When monoclinic BrHIK (Pm) is calculated with DFT (LDA), the static ε_r is 6.5.